First-principles data

[DFT-HSE06] near-interface interstitial O atom in the Al2SiO5-on-GaN(0001) stack, 0.4 Å into the amorphous Al2SiO5 from interface 2, the N face, (000-1), of GaN against Al2SiO5, bonded to 1 H + 1 N at charge 0, bonded to 2 Al at charge -2 (remark: one site in one model; a metastable level; includes a wider rearrangement of the stack; the defect moves or rebonds away from this site; this method missed its lab check): transition level above valence band of amorphous Al2SiO5 (-1/-2) = 1.48 eV, transition level below conduction band of amorphous Al2SiO5 (-1/-2) = 4.24 eV